First-principles data

HSE06-D3(BJ)//r²SCAN+rVV10 predicts that RuO4 adsorbed on a full inhibitor layer of hexafluoroacetylacetone (enol) (bound by Hhfac + NH2* → C5HO2F6* + NH3; 1.7 per nm²) on amorphous Si3N4 with 4.3 NH2 and 4.3 NH per nm² (1.16 nm² cell) (remark: not checked against measurements; one patch of a glass that a learned potential made; the slab has a lower form) has a molecular E$_{ads}$, negative for exothermic adsorption of -0.37 eV.

rev-vdW-DF2//r²SCAN+rVV10 predicts that HfCl4 adsorbed on a full inhibitor layer of methanesulfonic acid (bound by MeSO3H → CH3SO3* + ½ H2; 6.1 per nm²) on bare W(110) (1.48 nm² cell) (remark: not checked against measurements) has a molecular E$_{ads}$, negative for exothermic adsorption of -0.92 eV.

optB88-vdW//r²SCAN+rVV10 gives MoCl5 adsorbed on a full inhibitor layer of butylamine (bound by BuNH2 → C4H10N* + ½ H2; 5.9 per nm²) on bare Mo(110) (1.54 nm² cell) (remark: not checked against measurements; it binds more strongly between the inhibitors; the adsorbed precursor is ionized, so this holds only at about one per cell) a molecular E$_{ads}$, negative for exothermic adsorption of -1.56 eV.

rev-vdW-DF2//r²SCAN+rVV10 predicts that trichloro(cyclopentadienyl)hafnium adsorbed on a full inhibitor layer of aniline (bound by aniline → C6H6N* + ½ H2; 5.4 per nm²) on clean Cu(111) surface (1.48 nm² periodic slab model) (remark: not checked against measurements) has a molecular E$_{ads}$, negative for exothermic adsorption of -0.42 eV.